AuSb2F12 (P-1) by r2SCAN+rVV10 -> distance to the convex hull 0.0 meV atom⁻¹, cohesive energy 3.51 eV/atom, crystal density 5.32 g/cc, formation energy E_f calculated with spin–orbit coupling (SOC) -2.168 eV/atom
Ba2PrSbO6 (Fm-3m) by r2SCAN (remark: 4f levels left out) -> distance to the convex hull 8 meV atom⁻¹, crystal density 6.52 g/cc, formation energy E_f calculated with spin–orbit coupling (SOC) -2.816 eV/atom; vs lab value: density 6.676 g/cm³